Computed values

When B1 Ga2 In3 Sb6 (space group P3m1, #156) (+2% (11-20) biaxial strain, out-of-plane dimension fixed) is calculated with r²SCAN, the nearest-neighbor distance averaged over all atoms is 2.658 Å, the min. In–1NN distance is 2.795 Å and the longest In–neighbour distance in the first coordination sphere is 2.878 Å. When In3GaAl2Sb5P (space group Cm) (on the lattice of In3GaAl2As5P) is calculated with r²SCAN, the energy at which optical absorption first reaches 10 per micrometre is 2.510 eV, the optical reflectivity at a wavelength of 589 nm is 35.76 %, the index of refraction at 589 nm is 3.970, the optical constant k at λ = 589 nm is 0.145, the index of refraction at 193 nm is 1.137 and the optical constant k at λ = 193 nm is 2.726. When Al1 Rh2 Ta1 (space group P4/mmm, #123) is calculated with BEEF-vdW, the D(E) averaged from about 0.2 eV below to about 0.2 eV above E_F is 0.533 states/eV per atom, the Fermi velocity averaged over the Fermi surface is 5.624 10⁵ m/s, the Hill shear modulus is 106.0 GPa, the modulus of elasticity (Hill average) is 272.6 GPa, the elastic tensor component C11 is 371.2 GPa and the elastic tensor component C12 is 113.9 GPa. When CoMn (space group Pnma) is calculated with HSE06, the calculated bandgap is 0.00 eV.